{"compound": "α-cristobalite SiO2(101) with 4.9 single silanols per nm²", "system": "loss peak (mostly the O-H stretch of hydrogen-bonded OH bonded to Si) in the infrared difference spectrum (after less before, reacting groups only, field normal to the surface, 20 cm-1 line width) of the step Hf-O-H* + Ti(OMe)4 → Hf-O-Ti(OMe)3* + MeOH (earlier: HfCl4 binds at O-H and loses Cl as HCl, then H2O replaces the grafted group's Cl with OH, releasing HCl (three times)), 1.6 nm² cell", "method": "r²SCAN+rVV10", "remark": "not checked against measurements; the product may have lower forms", "loss of infrared intensity per cell, expressed as that of a single line of equal height [km/mol]": 250}
{"compound": "diamond cubic Si", "space_group": "Fd-3m", "system": "Se on Si's site next to Zn on Si's site, charge +1, spin 1/2, about Cs symmetry, nucleus: Zn with 3 Si at 2.33 to 2.40 Å and 1 Se at 2.62 Å, part of the defect, 2.4 Å from the atom with the most spin", "method": "DFT-HSE06", "remark": "probably depends on the cell's size; the isotropic part lacks core polarization", "⁶⁷Zn A-tensor principal value closest to zero [MHz]": -2.00, "intermediate-magnitude principal value of the ⁶⁷Zn hyperfine tensor [MHz]": -31.5, "⁶⁷Zn principal hyperfine coupling constant (largest in magnitude) [MHz]": -34.4}
{"compound": "anatase TiO2(001) with a terminal OH density of 4.7 nm⁻²", "system": "band of the O-H stretch of weakly hydrogen-bonded OH bonded to Ti (2 modes per cell), simulation cell of 1.3 nm²", "method": "rev-vdW-DF2", "remark": "not checked against measurements; the real surface's full reconstruction is left out", "infrared band strength per cell for out-of-plane polarisation [km/mol]": 13}
{"compound": "c-In2O3", "system": "indium–oxygen divacancy (V_In–V_O), at the In site with 6 O neighbors (average distance 2.19 Å), spin moment 2 μB in the +3 charge state and 1 μB in the +2 charge state", "method": "DD-r²SCAN", "remark": "the same atoms are lower as another defect; such values missed their lab check", "vertical PL energy, conduction band electron captured by the defect at q = +3 [eV]": 1.46}
{"compound": "alpha-Al2O3", "system": "Cl-Si pair (Cl_O–Si_Al), charge -1, spin 1/2, about C1 symmetry, nucleus: O with 3 Al at 1.82 to 1.88 Å and 1 Si at 2.03 Å, 2.03 Å from the atom with the most spin", "method": "DFT-HSE06", "a_iso(¹⁷O) [MHz]": -41.1, "anisotropic ¹⁷O hyperfine coupling constant b (A∥ = a + 2b) [MHz]": -8.47, "CQ(¹⁷O) [MHz]": -2.08, "EFG asymmetry parameter η": 0.36, "N↑ − N↓ in the atom's Voronoi cell [electrons]": 0.057, "s contribution to the site's PAW-sphere spin magnetisation [electrons]": 0.005}
{"compound": "interstitial H in amorphous InGaZnO4 of low density (4.75 g/cm³)", "system": "168-atom sample no. 6", "method": "HSE06 + transition-state theory with r²SCAN prefactors", "remark": "a learned potential made the glass; the activation energy is too high, to judge by measurements", "log D (base 10, D in cm²/s) at 100 °C with EF pinned at the CBM and trapping in the -1 charge state": -20.1, "log D (base 10, D in cm²/s) at 200 °C with EF pinned at the CBM and trapping in the -1 charge state": -16.3, "log D (base 10, D in cm²/s) at 300 °C with EF pinned at the CBM and trapping in the -1 charge state": -13.7}
{"compound": "outward diffusion of N at the Al/Rh-terminated RhAl(110) surface", "system": "the most weakly bound atom of an adsorbed layer of 5.3 N atoms/nm² (4 per cell), with the others left on the surface, from its most stable site up to 2.15 Å deep to that on the surface", "method": "RPBE on rescaled rev-vdW-DF2 geometries", "remark": "not checked against measurements; the highest saddle may be that of a move along the surface; not the effective barrier, as the route passes a lower minimum that would trap the atom", "energy of the saddle point relative to the starting site, without zero-point energy [eV]": 0.33}
{"compound": "OH-terminated m-ZrO2(-111) (4.5 bridging OH nm⁻²)", "system": "C atom (bonded to 2 H, O and C; one of 4 alike) of intact adsorbed Si(OEt)4, adsorbed at an areal density of 0.75/nm²", "method": "r²SCAN ΔSCF on r²SCAN+rVV10 geometries", "remark": "not checked against measurements; a bond of the surface opens", "shift in C 1s binding energy relative to C bonded to 2 H, O and C in gas-phase Si(OEt)4 (TEOS) [eV]": -0.58, "initial-state part of the C 1s shift (relative to C bonded to 2 H, O and C in gaseous Si(OEt)4) [eV]": 0.64, "final-state (screening) part of the C 1s shift (relative to C bonded to 2 H, O and C in gaseous Si(OEt)4) [eV]": -1.22}
{"compound": "Mo", "space_group": "No. 229", "system": "magnesium impurity atom on the (110) facet, Mg terrace adatom, non-reconstructed (5 4 -1) slab, steps ∥ [1-11], 11.5 Å terraces, 8.1 Å of step per adatom", "method": "DFT-PBEsol", "remark": "converged only to about 0.04 eV", "work function change relative to the clean surface [eV]": -0.55}
{"compound": "aqueous-phase scission of the silicon–oxygen bond in Si(OSiH3)2(OH)-OSiH3 (a molecular model for SiO2) by HF", "system": "3 additional explicit water molecules, 1 M etchant, associative mechanism", "method": "ωB97M-V/C-PCM//B3LYP-D4", "remark": "this method missed its lab check", "reactant-complex free energy at 25 °C, referenced to the free reactants [kJ mol⁻¹]": 25.1}
{"compound": "fluorinated monoclinic HfO2(-111), with 18.3 F per nm²", "system": "reaction Hf* + F* + SiCl4(g) → HfCl* + SiFCl3(g) at a top Hf atom (originally bonded to 6 F; already out on the surface, 6.3 Å from its lattice site), in a rebuilt form of the surface, 1.31 nm² cell", "method": "ωB97M-V//r²SCAN+rVV10", "remark": "not checked against measurements; the surface has many rebuilt forms, and lower ones may exist; the surface is metastable, as it has a lower form", "ligand uptake energy (negative = exothermic) [eV]": -0.32}
{"compound": "TiSi2O6 (amorphous)", "system": "reaction Ti-O + NH3 → Ti-NH2 + H-O of one molecule with one Ti-O bond, at one 1.82 Å bond in a linkage with Ti–O–Si angle 140°, chosen for a low saddle-point energy, nearest neighbours 6 O for the attacked Ti and 1 Si plus 1 Ti for the leaving O", "method": "rev-vdW-DF2 on r²SCAN+rVV10 geometries", "remark": "barely checked against measurements; a learned potential made the glass; other bonds change too; probably about 0.2 eV too low, to judge by coupled cluster on molecules; the search is unsure in glasses with a metal; includes the molecule's move from another atom, where it may react more easily; the attacked bond doesn't fully break", "reaction barrier measured from the molecule's most stable state beside the bond [eV]": 1.14}
{"compound": "SiHI2 adsorbed on Si-terminated tetragonal MoSi2(112) precovered with 6.5 Br per nm²", "system": "1.24 nm² cell", "method": "rev-vdW-DF2", "remark": "this method missed its lab check on clean surfaces; the surface itself rearranges; the layer rearranges into a higher form than its reference, and a lower one may exist; an adsorbed state may be short-lived; the layer has a lower arrangement that the search missed", "adsorption energy penalty vs. the clean surface (positive = weaker binding) [eV]": 1.12}
{"compound": "Co2Si", "space_group": "No. 62", "system": "Si randomly substituted for Co, defect concentration 5% on the Co sublattice, 3.1 per 100 sites overall, FM starting configuration", "method": "DFT-PBEsol", "remark": "any ferromagnetism of this host is weak, and may not be real", "mean absolute local magnetic moment [Bohr magnetons]": 0.14, "largest absolute magnetic moment on any atom [Bohr magnetons]": 0.48}
{"compound": "aqueous [Si(C3H2O4)2(OH)2]²⁻", "system": "octahedral, singlet, ligand bound by 4 carboxyl O; ligand, in any protonation state: malonate", "method": "B3LYP-D4/C-PCM with no outer waters", "length of the shortest bond between Si and a carboxyl O of the ligand [Å]": 1.819, "longest bond distance between Si and a carboxyl O of the ligand [Å]": 1.844, "min. bond length (Si-OH) [Å]": 1.718, "length of the longest silicon–hydroxide bond [Å]": 1.723}
{"compound": "monoclinic HfO2", "space_group": "No. 14", "system": "C-La pair (C_O–La_Hf), at the O site with 3 Hf neighbors (average distance 2.08 Å), spin moment 0 μB in the +3 charge state and 1 μB in the +2 charge state", "method": "DFT-HSE06", "remark": "it has rearranged away from the named sites; such barriers missed their lab check, and real ones can be far lower", "Marcus-theory energy barrier to electron capture, initial charge +3 [eV]": 0.28}
{"compound": "SiH2CH3 adsorbed on the CO-precovered (8.6 nm⁻²), Ni/Si-terminated NiSi(111) surface", "system": "A = 1.16 nm²", "method": "optB88-vdW//rev-vdW-DF2", "remark": "the same calculation in rev-vdW-DF2 missed its lab check on clean surfaces; the surface itself rearranges; the layer rearranges into a higher form than its reference, and a lower one may exist", "ΔE_form with CH4, SiH4 and H2 gases as the energy reference [eV]": -0.07, "adsorption energy penalty vs. the clean surface (positive = weaker binding) [eV]": 0.69}
{"compound": "Ga_Hf near the a-HfO2/a-InGaZn4O7 interface", "system": "6.0 Å into the amorphous HfO2 from interface 2, at a site bonded to 6 O, Fermi level at the VBM of amorphous InGaZn4O7, against α-Ga and hcp Hf", "method": "DFT-HSE06", "remark": "one site in one model; a hybrid's energy for a metal is a doubtful reference; not checked against measurements", "defect formation energy in charge state +2 [eV]": 4.80, "defect formation energy in charge state +1 [eV]": 4.87, "defect formation energy in charge state -1 [eV]": 8.39}
{"compound": "NH2/NH-terminated β-Si3N4(0001) (6.0 NH2 nm⁻², 6.0 NH nm⁻²)", "system": "reaction N-SiH2(NHtBu)* + NH2 → N-SiH(NH2)(NHtBu)* + H (ligand's substitution by a radical; following N-H* + SiH2(NHtBu)2 → N-SiH2(NHtBu)* + tBuNH2; the grafted Si is bonded to one NH of the surface), surface supercell of 1.50 nm²", "method": "ωB97M-V//r²SCAN+rVV10", "remark": "not checked against measurements", "energy of the separated products relative to the separated reactants [eV]": -0.82}
{"compound": "SiO2 on Si(001)", "system": "Si dangling bond (backed by three Si, a centre of the Pb family) near the interface, 0.9 Å into the Si from interface 1, total charge 0, reaction: Si-Cl + H2O → Si-OH + HCl", "method": "DFT-HSE06", "remark": "one path at one site in one model; more than one step, with one saddle converged; not checked against measurements", "forward energy barrier [eV]": 1.61}
{"compound": "adsorbate-free Ge(100) with tilted dimers in a p(2×2) arrangement", "system": "band of the skeletal bend at N bonded to two C, Ge and Hf (mixed with the Ge-N stretch of N bonded to two C, Ge and Hf; skeletal bend at Hf bonded to two Ge and three N; one mode per cell) at the reacting site after the step Hf(NMe2)4 → Hf(NMe2)3* + NMe2*, simulation cell of 1.3 nm²", "method": "DFT-PBEsol", "remark": "not checked against measurements; another conformer than in r2SCAN+rVV10; the product may have lower forms", "infrared band strength per cell for out-of-plane polarisation [km/mol]": 2.5}
{"compound": "substitutional lithium on an iridium site in a-Ir45Ta55", "system": "averaged over sites", "method": "RPBE on r²SCAN geometries", "remark": "not checked against measurements; a learned potential made the glass; only 1 site gave a value; sites were chosen for an easy hop of the host's atom", "vacancy-mediated migration barrier into an adjacent Ir vacancy [eV]": 0.99}
{"compound": "Mo3Si", "space_group": "No. 223", "system": "Ge diffusing by the vacancy mechanism, occupying the Mo lattice site, associated with a missing Mo atom", "method": "RPBE on r²SCAN geometries", "remark": "not checked against measurements; an upper bound; activation energies built on it missed their lab check", "migration barrier in all three dimensions [eV]": 2.05, "energy of the highest solute–vacancy exchange transition state above the lowest-energy solute–vacancy pair [eV]": 0.70}
{"compound": "gaseous Zr(NHMe)(NMe2)3", "system": "name: tris(dimethylamido)(methylamido)zirconium", "method": "G0W0@ωB97X-D3(BJ)//ωB97X-D3(BJ)", "remark": "not checked against measurements", "binding energy of occupied level 1, counted from the highest, with levels of like energy grouped [eV]": 7.7, "binding energy of occupied level 2, counted from the highest, with levels of like energy grouped [eV]": 8.0, "binding energy of occupied level 3, counted from the highest, with levels of like energy grouped [eV]": 8.3, "binding energy of occupied level 4, counted from the highest, with levels of like energy grouped [eV]": 8.6, "binding energy of occupied level 5, counted from the highest, with levels of like energy grouped [eV]": 10.8, "binding energy of occupied level 6, counted from the highest, with levels of like energy grouped [eV]": 11.2}
{"compound": "InP", "system": "Mg-O pair (Mg_In–O_P), charge 0, atom: P with 3 In at 2.53 to 2.56 Å and 1 Mg at 2.57 Å, 2.6 Å from the defect", "method": "DFT-r2SCAN", "P Bader charge q (ground state) [e]": -1.03, "Δq_Bader(P) relative to the pristine bulk [e]": -0.21}
{"compound": "SnO2", "space_group": "No. 136", "system": "rutile-type structure, uniaxial tension along [110], other stresses relaxed", "method": "RPBE", "true stress σ at a tensile strain of 1% [GPa]": 2.68, "true stress σ at a tensile strain of 2.5% [GPa]": 6.28, "true stress σ at a tensile strain of 5% [GPa]": 11.2, "true stress σ at a tensile strain of 7.5% [GPa]": 14.6}
{"compound": "ferroelectric LiTaO3", "system": "Cu substituting for Ta, growth conditions chosen to minimise the dopant's formation energy, chemical potentials of -0.47 eV (Cu) and -8.51 eV (Ta) referenced to the elements", "method": "r²SCAN with HSE06 band edges", "remark": "not checked against measurements", "formation energy (charge +4, Fermi level at VBM) [eV]": 0.07, "formation energy (charge +3, Fermi level at VBM) [eV]": 0.67, "formation energy (charge +2, Fermi level at VBM) [eV]": 1.63, "formation energy (charge +1, Fermi level at VBM) [eV]": 3.24, "formation energy (charge 0, Fermi level at VBM) [eV]": 4.92, "formation energy (charge -1, Fermi level at VBM) [eV]": 6.16}
{"compound": "bare Nb(110) substrate", "system": "ordered monolayer of the thiol C8H18S (R-SH → RS* + ½ H2, R = octyl)", "method": "r²SCAN+rVV10 on rev-vdW-DF2 geometries", "remark": "this kind of calculation missed its lab check", "surface coverage that minimizes the energy per molecule (out of 3.72, 4.34 and 5.21) [molecules/nm²]": 4.34}
{"compound": "B3-type ZnS with Mg at 4.17% cation-site occupancy", "system": "zero stress, one Zn46Mg2S48 special quasirandom structure (SQS)", "method": "r²SCAN+rVV10", "cell volume per cation [Å³]": 38.94}
{"compound": "aqueous-phase hydrolysis of the Ge-Si linkage by water in the Ge(SiH3)(OH)2-SiH3 cluster representing SiGe", "system": "1 further explicit water, in pure water, direct path with no adduct", "method": "r²SCAN-D4/SMD//B3LYP-D4", "remark": "this method missed its lab check", "reactant-complex free energy at 25 °C, referenced to the free reactants [kJ mol⁻¹]": 9.6, "Gibbs free energy of the transition state (Ge–O formation, Ge–Si cleavage and H transfer) relative to the separated reactants at 25 °C [kJ mol⁻¹]": 158.7, "G(product complex) − G(separated reactants) at 25 °C [kJ mol⁻¹]": -9.7}
{"compound": "GaP(001)-(2×2):H", "system": "reaction Zn(C2H5)2(g) + H* → ZnC2H5* + C2H6(g) (exchange with a surface group; the molecule's C atom bonds to the surface group's H atom, and the rest of the molecule stays on the surface) at a surface P atom, singly H-terminated dimers, 1.18 nm² in-plane cell", "method": "RPBE//r²SCAN+rVV10", "remark": "not checked against measurements", "activation energy from the adsorbed state [eV]": 0.71, "energy of the transition state with respect to the infinitely separated reactants [eV]": 1.18, "activation barrier for the reverse reaction, starting from the adsorbed products [eV]": 1.88, "largest energy rise from any state to any later state along the reaction coordinate, including product desorption [eV]": 1.18}
{"compound": "4H-SiC", "space_group": "No. 186", "system": "vanadium substituting for Si paired with an interstitial F atom, 4H polytype, charge -2, spin 1, on the hexagonal site of Si, about Cs symmetry, nucleus: V with 1 F at 1.92 Å and 4 C at 2.03 to 2.09 Å, part of the defect and with the most spin", "method": "PBEsol on HSE06 geometries", "N↑ − N↓ in the atom's Voronoi cell [electrons]": 1.653}